Computed values

At the DFT (PBE) level, the (11-20) surface of GaAlNP (space group R3m) (7.0 Å film) shows an electron affinity (EA) of 4.1 eV.
According to DFT (PBE), the (1 0 0) face of Sc3AlIn2N6 (space group #12) (14.1-Å-thick slab) has an electron affinity (EA) of 3.5 eV.